| Formula | System | Functional | Remark | per-cell infrared absorption intensity for light polarized normal to the surface [km/mol] |
|---|---|---|---|---|
| amorphous SiO2 surface with 4.1 OH groups per nm² | band of the C-C stretch of CH2 bonded to C and Si (mixed with the C-C stretch of CH3 bonded to C; rock of CH3 bonded to C; one mode per cell) at the reacting site after the step O-H* + Si(nPr)(OMe)3 → O-Si(nPr)(OMe)2* + MeOH, 1.5 nm² cell | r2SCAN+rVV10 | not checked against measurements; one small patch, and a learned potential made the glass; the product may have lower forms | 4.4 |